optB86b-vdW on r²SCAN geometries run on trigonal tungsten semicarbide (W₂C) [P3̄1m], solute Rh atoms, rich limits from the elemental reference phases or the onset of spontaneous vacancy formation, neglecting secondary compound phases (remark: the same calculation in r2SCAN missed its lab check) finished: equilibrium activation energy of diffusion by W vacancies, from its most stable site (W-rich) = 4.27 eV, equilibrium activation energy of diffusion by W vacancies, from its most stable site (C-rich) = 4.19 eV